Computed values

With GGA-PBEsol, we obtain for ordered Zn0.5Hg0.5O in C2/c a volume of 13.1 Å³ per atom. Calculations on HfSc2N in Immm with PET-OMat-S (machine-learned potential) yield a lowest optical phonon at the zone centre (negative if imaginary) of 150.8 cm⁻¹. With PET-OMat-S (machine-learned potential), we obtain for V6SnSb in Pm-3 a volume of 15.2 Å³ per atom. With GGA-PBEsol, we obtain for ordered Cd0.875Zn0.125Te in P3m1 an electron effective mass of 0.06 electron masses. Calculations on Sc2CaO4 in Fd-3m with MACE-MPA-0+D3(BJ) (machine-learned potential) yield a shear modulus (Hill average) of 43.53 GPa, a Young's modulus (Hill average) of 117.5 GPa, an elastic constant C11 of 159.7 GPa, an elastic constant C12 of 115.7 GPa, an elastic constant C44 of 68.52 GPa and a Poisson's ratio (Hill average) of 0.350. With EV93, we obtain for MgBaO2 in Pnma an electron effective mass of 0.59 electron masses. Calculations on CdZnTe2 in P3m1 with DD-r²SCANH yield a theoretical band gap of 1.79 eV. Calculations on YTaO4 in C2/m with GGA-PBEsol yield a bulk modulus of 158 GPa. Calculations on AlB2-type NbB2 in P6/mmm ([11-20]–[0001] shear strain: +3.6%) with DFT-LDA yield a density of states within about 0.2 eV of the Fermi level of 0.321 states/eV per atom, a mean Fermi velocity of 8.460 10⁵ m/s, an energy relative to the unstrained cell of 9.117 meV/atom and a shear stress of 9.025 GPa. With r²SCAN+SOC, we obtain for ordered Mo0.5W1.5Ta in P-3m1 a volume of 16.4 Å³ per atom. With BEEF-vdW, we obtain for ordered RbGaSi0.5Ge0.5 in P-6m2 (+2% biaxial strain parallel to (0001)) a lowest optical phonon at the zone centre (negative if imaginary) of 47.16 cm⁻¹. Calculations on InHgCsI6 in P312 with r²SCAN+D4 (remark: without LO-TO splitting) yield a highest zone-center phonon of 144 cm⁻¹. With PET-OMat-S (machine-learned potential), we obtain for Zn7S4Te3 in R3m a shear modulus (Hill average) of 26.10 GPa, a Young's modulus (Hill average) of 67.28 GPa, an elastic constant C11 of 91.60 GPa, an elastic constant C12 of 33.24 GPa, an elastic constant C13 of 30.62 GPa and an elastic constant C33 of 106.3 GPa. Calculations on AlCoVLi in F-43m with revPBE0 yield a highest zone-centre vibration of the computed cell of 549.4 cm⁻¹. With HSE, we obtain for V7Cr in I4/mmm (-1.5% biaxial strain in the (001) plane) a density of states within about 0.2 eV of the Fermi level of 1.160 states/eV per atom, an energy relative to the unstrained cell of 5.458 meV/atom and a mean in-plane stress, positive in tension of -4.050 GPa. With HSE, we obtain for NiZrTi2 in P4/mmm a bulk modulus of 129 GPa. With GGA-PBEsol, we obtain for Bi3Al3Cd3SeS2 in Cm a lowest optical phonon at the zone centre (negative if imaginary) of 36.35 cm⁻¹. Calculations on ordered Cd0.4Zn0.6S0.6Te0.4 in R3m with PET-MAD-S 1.6 (machine-learned potential) yield a volume of 25.3 Å³ per atom. Calculations on V3ZrB4 in Pmm2 with r²SCAN yield a density of states within about 0.2 eV of the Fermi level of 0.308 states/eV per atom. With SCAN, we obtain for ScCsSe2 in R3m an electron effective mass of 0.66 electron masses. Calculations on delafossite CuYO2 in R-3m with MACE-MPA-0 (machine-learned potential) yield a highest zone-centre vibration of the computed cell of 626.1 cm⁻¹. Calculations on double perovskite TiLa2MgO6 with PBEsol+U yield a theoretical band gap of 3.68 eV. Calculations on ZrRuNiMg in F-43m (on the lattice of ZrRuNiIn) with HSE yield a magnetic moment of 0.01 μB per atom. With SevenNet-0 (machine-learned potential), we obtain for Sn4CuNi in P4/mmm ([110]–[001] shear strain: +2.4%) an energy relative to the unstrained cell of 0.391 meV/atom and a shear stress of 0.245 GPa. Calculations on Rb2NaRhI4Br2 in C2/m (at 1 GPa) with r²SCAN (remark: without LO-TO splitting) yield a highest zone-center phonon of 249 cm⁻¹. With r²SCAN, we obtain for GaAg2ZnBa in I4mm a theoretical band gap of 0.00 eV. Calculations on Co4Lu3LaSi4 in I4mm with GGA-PBEsol yield a density of states within about 0.4 eV of the Fermi level of 0.803 states/eV per atom, a shear modulus (Hill average) of 45.80 GPa, a Young's modulus (Hill average) of 117.7 GPa, a highest zone-centre vibration of the computed cell of 379.8 cm⁻¹, an energy of mixing from LaCoSi and LuCoSi in the P4/nmm structure of 29.84 meV/atom and a Poisson's ratio (Hill average) of 0.285. With HSE, we obtain for VWNbC3 in Amm2 a density of states within about 0.2 eV of the Fermi level of 0.419 states/eV per atom. With SCAN+rVV10, we obtain for Ga6PAs5 in P-4m2 (lattice fixed to that of Al6PAs5) a theoretical band gap of 0.82 eV. Calculations on AuCuPd2V6 in Amm2 (-1% [001] uniaxial strain) with r²SCAN yield a lowest optical phonon at the zone centre (negative if imaginary) of 74.23 cm⁻¹. With r²SCAN+D3(BJ), we obtain for YSbOS2 in P4/nmm a formation energy of -1.96 eV per atom. With r²SCAN, we obtain for TiNi4 in I4/m a density of 8.315 g/cm³, a mean distance to the nearest neighbour of 2.453 Å, a lattice constant a of 5.639 Å, a lattice constant c of 3.550 Å and a mean distance from the Ti site to its 12 nearest neighbours of 2.533 Å.